Within HSE06, Mg3TaO4 (space group Cmmm) (remark: doubtful: a missing or small moment may come from starting with too little spin, or none) is found to have a computed bandgap of 0.00 eV. TiH4 (space group C2/c) (at a pressure of 2 GPa) was studied in r2SCAN+rVV10, where its computed bandgap equals 0.00 eV.